compound & symmetry & system & theory & remark & result \\
\hline
amorphous Al$_2$O$_3$ with 7.2 OH per 100 Å² of surface & - & reaction O-[C3H7Cl2Si]* + MoCl5 → O-MoCl4* + [C3H7Cl2Si]Cl at a full inhibitor layer of trichloro(propyl)silane (bound by Si(nPr)Cl3 + H* → SiC3H7Cl2* + HCl; 2.7 per nm²), 1.11 nm² periodic slab, gas held at 10 Pa & transition-state theory on rev-vdW-DF2//r²SCAN+rVV10 & not checked against measurements; one patch of a glass that a learned potential made; the slab has a lower form; with estimated vibrations & log10 of net reaction events per site per second at 250 °C, disregarding competing reactions -11.7; log10 of net reaction events per site per second at 400 °C, disregarding competing reactions -9.6; log10 of net reaction events per site per second at 550 °C, disregarding competing reactions -8.2 \\
Ru & P6$_3$/mmc & free-standing (0001) slab, 0.85 nm thick,, 4 monolayers & RPBE on rescaled r²SCAN geometries & - & density of states at the Fermi level 1.42 states/(eV atom) \\
reaction SiBr* + H* → HBr* + Si* on Si-terminated C49-TiSi2(021) (axes a < c < b) & - & - & harmonic transition-state theory on rev-vdW-DF2 & this method missed its lab check on barriers & log10 of the forward rate constant in site⁻¹ s⁻¹ at 200 °C and unit coverages -3.2; log10 of the forward rate constant in site⁻¹ s⁻¹ at 300 °C and unit coverages -0.3; log10 of the forward rate constant in site⁻¹ s⁻¹ at 400 °C and unit coverages 1.7; log10 of the reverse rate coefficient in s⁻¹ per surface site at 300 °C, for unit coverages of the reacting species 11.8 \\
NiAl & Pm$\bar{3}$m & Ru dissolved, chemical potentials bounded by the elemental phases or spontaneous vacancy formation, competing compounds not considered & PBEsol on r²SCAN geometries & the same calculation in r2SCAN missed its lab check; this route is in doubt & activation energy for Al-vacancy-mediated diffusion at equilibrium under Ni-rich conditions, referenced to the most stable site 3.44 eV; equilibrium activation energy Q for diffusion via Al vacancies in the Al-rich limit, measured from its lowest-energy site 6.79 eV \\
the gas-phase reaction Cr(acnac)3 → Cr(acnac)2 + acnac & - & acnac: 4-methylamino-3-penten-2-onato & ωB97M(2)//PBE0-D3(BJ) & not checked against measurements & reaction enthalpy for bond cleavage at 298 K 331.9 kJ mol⁻¹ \\
Ga$_2$O$_3$ in non-crystalline form & - & one H2 molecule, deepest energy well in a single cell, centered 2.44 Å from the closest atom of the undisturbed matrix, with a closest contact of 2.29 Å between H and O & rev-vdW-DF2 on r²SCAN+rVV10 geometries & not checked against measurements; a learned potential made the glass; for the intact gas, which may also react with the glass & E$_{sol}$ (vs. free gas, < 0 if bound) 0.13 eV \\
the bcc Mo(110) / 12.5 F atoms per nm² / bcc Mo(110) junction & - & listed from the bottom up, close-packed rows parallel & r²SCAN & an idealized interface; a lower structure may exist & Bader charge per area on the F (positive = electron loss) -9.3 e/nm² \\
ScNi$_2$In & Fm$\bar{3}$m & structure optimized with r2SCAN & r²SCAN + spin-orbit coupling + Boltzmann transport with a constant mean free path & not checked against measurements & transverse Lorentz-force magnetoresistance Δρ/ρ (mean over three axes, B × MFP = 100 T nm) 0.80 %; transverse Lorentz-force magnetoresistance Δρ/ρ (mean over three axes, B × MFP = 1000 T nm) 26 %; orbital contribution to the longitudinal magnetoresistance at Bλ = 100 T nm, averaged over x, y and z 0.26 %; orbital contribution to the longitudinal magnetoresistance at Bλ = 1000 T nm, averaged over x, y and z 7.5 % \\